According to transition-state theory on optB88-vdW//r2SCAN+rVV10, trimethylindium adsorbed on a full inhibitor layer of butanethiol (bound by BuSH → C4H9S* + ½ H2; 5.6 per nm²), less one molecule per cell, on pristine (100) surface of TiN (1.78 nm² surface unit cell, gas-phase pressure of 10 Pa) (remark: not checked against measurements; its electronic state is in doubt; the reference layer relaxed to a lower form; with estimated vibrations) has a log10 of the equilibrium fractional coverage by the intact molecule, ignoring reactions (250 °C) of -7.7.